Simulation summary

[the study of a defect (r2SCAN, along one configuration coordinate)] Nb2MoO8 in P1, Mn on Nb's site: width of the defect's emission band at half its height, at 300 K = 0.61 eV, defect's Huang-Rhys factor = 15.4
[r2SCAN] Al2TeS2 in I41md, neutral S vacancy, S-rich: defect formation energy = 3.6 eV
[a learned potential, on slabs that it relaxed and DFT didn't] tetragonal spinel cobalt manganite: mean surface energy of the equilibrium shape, from slabs that a learned potential relaxed and DFT didn't = 1.37 J/m², share of the equilibrium shape on its main form of face, from slabs that a learned potential relaxed and DFT didn't = 49 %, flatness of the equilibrium shape, from slabs that a learned potential relaxed and DFT didn't = 1.17, elongation of the equilibrium shape, from slabs that a learned potential relaxed and DFT didn't = 1, sphericity of the equilibrium shape, from slabs that a learned potential relaxed and DFT didn't = 0.94
[r2SCAN, against HSE06's band edges] Sm2MgPdO6 (samarium magnesium palladium oxide) in No. 14, Li substituting for Mg (remark: 4f levels left out): defect's acceptor level, above the valence-band top = 0.42 eV, defect's deepest level, from the nearer band edge = 0.42 eV